Calculated properties

Calculations on ZrTiN [C2/m, No. 12] with r²SCAN+SOC yield an average DOS within approximately ±0.4 eV of the Fermi level of 0.675 states/eV per atom.
With r²SCAN+SOC, we obtain for a neutral Ti-on-Hf antisite in HfTiInAl [P4mm] (32-atom cell) an average DOS within approximately ±0.4 eV of the Fermi level of 0.711 states/eV per atom.